r²SCAN predicts that a Ga atom (bonded to 4 O at 1.80 to 1.89 Å) in amorphous InGaZnO4 of low density (5.24 g/cm³) (defect-free, quenched sample 6) (remark: such values missed their lab check; a learned potential made the glass; the sign means little, as η is near 1) has a ⁷¹Ga C_Q of 14.6 MHz and a η (EFG) of 0.92.

r²SCAN on r²SCAN+rVV10 geometries gives a surface Mo atom (bonded to 2 O and 10 Mo, and to C of the adsorbate; 1.1 Å below the adsorbate-free surface's top heavy atom) beside reacted AlMe3 (split into C2H6Al (on O) and CH3 (on Mo)) on (110) surface of molybdenum with a 2×1 superstructure of oxygen in threefold hollows at half-monolayer coverage (adsorbed at an areal density of 0.89/nm²) (remark: other products may be lower) a ground-state q_Bader(Mo) of 0.70 e and a final-state Bader charge of Mo, including the core-hole charge of 0.24 e.

HSE06 + Boltzmann transport with a constant mean free path predicts that the yttrium nickel phosphide YNi4P2 in P4_2/mnm (after r2SCAN structural relaxation) (remark: not checked against measurements) has a three-axis-averaged transverse orbital Δρ/ρ(0) at Bℓ = 100 T nm (ℓ the mean free path) of 2.8 %, a three-axis-averaged transverse orbital Δρ/ρ(0) at Bℓ = 1000 T nm (ℓ the mean free path) of 54 %, a three-axis-averaged longitudinal orbital magnetoresistance at Bλ = 100 T·nm of 1.2 % and a three-axis-averaged longitudinal orbital magnetoresistance at Bλ = 1000 T·nm of 18 %.

r²SCAN+rVV10 gives the reaction C3H9Si* + NH3 → C3H11NSi + H* at a full inhibitor layer of (dimethylamino)trimethylsilane (bound by SiMe3(NMe2) + H* → SiC3H9* + C2H7N; 0.7 per nm²) on model SiOCH: methylated a-SiO2, 2.8 Si-CH3 nm⁻², 1.4 OH nm⁻² (A = 1.45 nm² per cell) (remark: one patch of a glass that a learned potential made; the slab may have a lower form) a q_Bader of the reacting O atom at the transition state of -1.61 e, a q_Bader of the reacting Si atom at the transition state of 2.99 e, a q_Bader of the reacting N atom at the transition state of -1.34 e and a q_Bader of the reacting H atom at the transition state of 0.50 e.

RPBE on rescaled r²SCAN geometries predicts that a free-standing 1.77 nm thick (100) film of CoSi2 in Fm-3m (13 atomic layers, both faces Si-terminated, 300 K, current along [011]) (remark: not checked against measurements) has a Sharvin conductance per unit width with E_F shifted by -0.2 eV of 19.0 G₀/nm, a Sharvin conductance per unit width with E_F shifted by -0.1 eV of 19.1 G₀/nm, a Sharvin conductance per unit width with E_F shifted by +0.1 eV of 17.6 G₀/nm and a Sharvin conductance per unit width with E_F shifted by +0.2 eV of 16.2 G₀/nm.

optB88-vdW//rev-vdW-DF2 predicts that *CH3OH → *CH2OH + *H on CO*-precovered Rh(111), 9.9 CO* nm⁻² (in-plane cell area 1.01 nm²) (remark: the same calculation in rev-vdW-DF2 missed its lab check on clean surfaces' barriers; the barrier may be too high, as the path starts above the reactants' lowest state; any barrier to entering the layer is left out) has an apparent activation barrier, referenced to the gas-phase reactant of 0.21 eV.

r²SCAN+rVV10 gives the reaction [C3H9O3Si]* + HfCp(NMe2)3 → NMe2* + [C3H9O3Si]Hf(C5H5)(NMe2)2* (HfCp(NMe2)3 = (cyclopentadienyl)tris(dimethylamido)hafnium) at a full inhibitor layer of trimethoxy(phenyl)silane (bound by SiPh(OMe)3 → SiC9H13O3* + ½ H2; 1.3 per nm²) on clean W(110) surface (A = 1.48 nm² per cell) a q_Bader of the reacting W atom at the transition state of 0.15 e, a q_Bader of the reacting O atom at the transition state of -1.37 e, a q_Bader of the reacting Hf atom at the transition state of 2.42 e and a q_Bader of the reacting N atom at the transition state of -1.16 e.

transition-state theory on rev-vdW-DF2//r²SCAN+rVV10 predicts that tricarbonyl(trimethylenemethane)ruthenium adsorbed on a full inhibitor layer of 1-hexyne (bound by BuCCH → C6H9* + ½ H2; 6.3 per nm²) on clean Ru(0001) surface (surface cell area 1.57 nm², p = 10 Pa) (remark: not checked against measurements; with estimated vibrations) has a log₁₀ of the equilibrium fractional surface coverage of the undissociated molecule at 250 °C, reactions excluded of -11.5.

HSE06 gives carbon in an interstitial position (C_i) in beta-Si3N4 (charge +3, spin 1/2, about Cs symmetry, nucleus: Si with 4 N at 1.70 to 1.87 Å, 2.35 Å from the atom with the most spin, mean of 2 alike) (remark: the isotropic part lacks core polarization) a ²⁹Si A-tensor principal component of least magnitude of -27.4 MHz, a ²⁹Si A-tensor principal component of second-largest magnitude of -28.6 MHz and a ²⁹Si A-tensor eigenvalue of greatest magnitude of -30.4 MHz.

rev-vdW-DF2 predicts that Pd_4/CH3–Si(111) (one CH3 on each top-layer Si atom) (unreacted with the surface) (remark: the same calculation in r2SCAN+rVV10 missed its lab check; a much lower form may have been missed; rests on an intact structure that is metastable against reacting with the surface; the flat form isn't level) has an energy of the heaped or upright form less the flat-lying form of -1.44 eV.

transition-state theory on HSE06-D3(BJ)//r²SCAN+rVV10 with a CCSD(T) cluster correction gives the reaction H* + H* → H2(g) (recombinative desorption) at two bonded surface atoms (Ge-H and Ge-H) on Ge(110):H (A = 1.36 nm² per surface cell) (remark: r2SCAN+rVV10 missed its lab check on barriers) a common logarithm of the reaction rate constant over the barrier (s⁻¹) at T = 300 °C of -9.3, a common logarithm of the reaction rate constant over the barrier (s⁻¹) at T = 400 °C of -5.8 and a common logarithm of the reaction rate constant over the barrier (s⁻¹) at T = 500 °C of -3.3.

r²SCAN on HSE06 geometries predicts that the nitrogen–vacancy complex (NO–VAl) in α-Al2O3 (charge -1, spin 1/2, about C1 symmetry, nucleus: Al with 6 O at 1.84 to 1.96 Å, 2.72 Å from the atom with the most spin) has a ²⁷Al nuclear quadrupole coupling constant (NQCC) of 3.22 MHz and a Voronoi spin population of the atom of 0.009 electrons.